reactant-side complex in the gas-phase protolytic ligand exchange Zn(C2H5)2 + HN(CH3)2 → Zn(N(CH3)2)(C2H5) + C2H6, singlet by r²SCAN-D4//ωB97X-D3(BJ) (remark: not checked against measurements) -> enthalpy at 298 K relative to the separated reactants -48.6 kJ/mol
dried non-crystalline SiO2 with strained, surface-exposed Si and free OH at an areal density of 1.4 nm⁻², C atom (in CH3O3S; bonded to 3 H and S) of reacted MeSO3H (split into CH3O3S (on Si) and H (on O)), coverage 0.69 per nm² by r²SCAN ΔSCF on r²SCAN+rVV10 geometries (remark: its lab check passed, but had no case like this; one small patch, and a learned potential made the glass; the surface is metastable, as it has a lower form; other products may be lower) -> core-level C 1s binding energy (from the vacuum level of the adsorbate-free surface, calibrated to one measured line) 292.21 eV
the reaction SiF3I* → SiF2I* + F* on Si-terminated MnP-type RhSi(011) (axes b < a < c) by rev-vdW-DF2 (remark: further bonds break past the saddle) -> Si-F distance in the transition state (breaking bond) 1.65 Å, magnitude of the transition state's imaginary frequency (rigid slab) 115 cm-1, net Bader charge on the adsorbate in the transition state -0.21 e, zero-point correction to the forward barrier -0.02 eV
gas-phase DEA reaction SnHF + e⁻ → SnF⁻ + H by CCSD(T)//ωB97X-D3(BJ) (remark: not checked against measurements) -> thermochemical threshold energy at 0 K 1.44 eV